Computed values

Compound & Symmetry & Method & Result \\
\hline
DyGa3 & R-3m & r2SCAN meta-GGA & average QTAIM charge of Dy 1.41 e; average QTAIM charge of Ga -0.47 e \\
Cu$_{3}$SbS$_{4}$ & Pmn2$_{1}$, no. 31 & r2SCAN meta-GGA & average QTAIM charge of Cu 0.56 e; average QTAIM charge of Sb 1.45 e; average QTAIM charge of S -0.78 e \\
ScAg$_{2}$Te$_{3}$ & C2/m, no. 12 & r2SCAN+rVV10 & average QTAIM charge of Ag 0.06 e; average QTAIM charge of Sc 1.65 e; average QTAIM charge of Te -0.59 e \\
Tl2MgF8 & C2/m & r2SCAN meta-GGA & average QTAIM charge of Tl 2.00 e; average QTAIM charge of Mg 1.80 e; average QTAIM charge of F -0.73 e \\
SrCa3Zn2 & P4mm & r2SCAN meta-GGA & average QTAIM charge of Sr 1.06 e; average QTAIM charge of Ca 1.08 e; average QTAIM charge of Zn -2.15 e \\
ordered AgIn$_{0.25}$Ga$_{0.75}$ & Imm2, no. 44 & r2SCAN meta-GGA & average QTAIM charge of Ag -0.17 e; average QTAIM charge of In 0.31 e; average QTAIM charge of Ga 0.13 e \\
Mn$_{2}$CrV$_{3}$ & P4/mmm, no. 123 & r2SCAN meta-GGA & average QTAIM charge of V 0.57 e; average QTAIM charge of Cr -0.40 e; average QTAIM charge of Mn -0.66 e \\
InMgSr$_{6}$ & I4/mmm, no. 139 & r2SCAN meta-GGA & average QTAIM charge of Sr 0.64 e; average QTAIM charge of Mg -1.51 e; average QTAIM charge of In -2.30 e \\
Pd$_{3}$CaP$_{2}$ & C2/m, no. 12 & r2SCAN meta-GGA & average QTAIM charge of Ca 1.44 e; average QTAIM charge of Pd -0.20 e; average QTAIM charge of P -0.42 e \\
SnBiSr$_{2}$O$_{6}$ & P2$_{1}$/c, no. 14 & r2SCAN meta-GGA & average QTAIM charge of Sr 1.63 e; average QTAIM charge of Bi 2.22 e; average QTAIM charge of Sn 2.51 e; average QTAIM charge of O -1.33 e \\
Al$_{2}$Cs$_{3}$F$_{9}$ & P6$_{3}$/mmc, no. 194 & r2SCAN meta-GGA & average QTAIM charge of Cs 0.94 e; average QTAIM charge of Al 2.63 e; average QTAIM charge of F -0.90 e \\
Rb4Pb9 & P21/m & r2SCAN meta-GGA & average QTAIM charge of Rb 0.75 e; average QTAIM charge of Pb -0.33 e \\
PtYCa & C2/m, no. 12 & r2SCAN meta-GGA & average QTAIM charge of Ca 1.27 e; average QTAIM charge of Y 1.38 e; average QTAIM charge of Pt -2.65 e \\
TiSc$_{3}$N$_{4}$ & Cmmm, no. 65 & r2SCAN meta-GGA & average QTAIM charge of Sc 1.83 e; average QTAIM charge of Ti 1.95 e; average QTAIM charge of N -1.86 e \\
Ni2S & Cmc21 & r2SCAN meta-GGA & average QTAIM charge of Ni 0.35 e; average QTAIM charge of S -0.69 e \\
In$_{2}$Ni$_{9}$La & P4/mbm, no. 127 & r2SCAN meta-GGA & average QTAIM charge of La 1.47 e; average QTAIM charge of Ni -0.25 e; average QTAIM charge of In 0.40 e \\
AlTi$_{4}$CN$_{2}$ & P6$_{3}$/mmc, no. 194 & r2SCAN meta-GGA & average QTAIM charge of Ti 1.60 e; average QTAIM charge of Al -0.84 e; average QTAIM charge of C -1.90 e; average QTAIM charge of N -1.82 e \\
hexagonal DyO$_{3}$H$_{3}$ & - & r2SCAN meta-GGA & average QTAIM charge of Dy 2.27 e; average QTAIM charge of O -1.30 e; average QTAIM charge of H 0.55 e \\
InMgLa$_{3}$ & Cmcm, no. 63 & r2SCAN meta-GGA & average QTAIM charge of La 0.68 e; average QTAIM charge of Mg -0.33 e; average QTAIM charge of In -1.72 e \\
BaIr3Si7 & R-3c & r2SCAN meta-GGA & average QTAIM charge of Ba 1.17 e; average QTAIM charge of Ir -1.43 e; average QTAIM charge of Si 0.45 e \\
ordered Cs$_{1.5}$K$_{0.5}$CuAs & Pm, no. 6 & r2SCAN+rVV10 & average QTAIM charge of Cs 0.67 e; average QTAIM charge of K 0.76 e; average QTAIM charge of Cu -0.12 e; average QTAIM charge of As -1.26 e \\
Pd$_{6}$Sc$_{2}$B & P4/mmm, no. 123 & r2SCAN meta-GGA & average QTAIM charge of Sc 1.70 e; average QTAIM charge of Pd -0.59 e; average QTAIM charge of B 0.16 e \\
HfMn2Al5 & I4/mmm & r2SCAN meta-GGA & average QTAIM charge of Hf 0.68 e; average QTAIM charge of Mn -0.71 e; average QTAIM charge of Al 0.15 e \\
wesselsite (CuSrSi$_{4}$O$_{10}$) & - & r2SCAN+U & average QTAIM charge of Sr 1.69 e; average QTAIM charge of Cu 1.27 e; average QTAIM charge of Si 3.35 e; average QTAIM charge of O -1.64 e \\